Simulation summary

CaHfGeO$_{5}$ (space group #15) was studied in r2SCAN meta-GGA, where its electron occupation of the 2p subshell per oxygen atom equals 5.1 and its O 2p-band center vs. VBM (occupied states) equals -2.05 eV.
Within r2SCAN+U, Sm$_{2}$NiSnO$_{6}$ (space group #14) is found to have an electron occupation of the 5d subshell per samarium atom of 1.2, a Sm 5d-band center vs. VBM (occupied states) of -2.94 eV, an electron occupation of the 3d subshell per nickel atom of 8.2, a Ni 3d-band center vs. VBM (occupied states) of -2.52 eV, an electron occupation of the 5s subshell per tin atom of 0.6 and a Sn 5s-band center vs. VBM (occupied states) of -6.70 eV.
Within r2SCAN meta-GGA, CZTS (Cu$_{2}$ZnSnS$_{4}$) (space group #112) is found to have an electron occupation of the 3d subshell per copper atom of 9.7, a Cu 3d-band center vs. VBM (occupied states) of -1.87 eV, an electron occupation of the 3d subshell per zinc atom of 10, a Zn 3d-band center vs. VBM (occupied states) of -7.40 eV, an electron occupation of the 5s subshell per tin atom of 1.2 and a Sn 5s-band center vs. VBM (occupied states) of -9.21 eV.
Within r2SCAN meta-GGA, Ca2B2O5 (space group P212121) is found to have an electron occupation of the 2p subshell per boron atom of 1.1, a B 2p-band center vs. VBM (occupied states) of -4.17 eV, an electron occupation of the 2p subshell per oxygen atom of 5.1 and an O 2p-band center vs. VBM (occupied states) of -2.41 eV.